Calculated properties

Calculations on the ligand transfer F* + SiBr4 → Br* + SiFBr3, which hands Br to a top La atom (originally bonded to 9 F) on (0001) facet of LaF₃ (simulation cell with a 1.33 nm² cross-section parallel to the surface) with r2SCAN+rVV10 (remark: this method missed its lab check on barriers) yield an energy barrier from the adsorbed state of 0.31 eV, an ETS relative to the separated reactants of -0.36 eV, a reverse reaction barrier with the products still adsorbed of 1.09 eV and an overall activation barrier including product desorption (maximum energy increase from any state to a subsequent one) of 0.67 eV.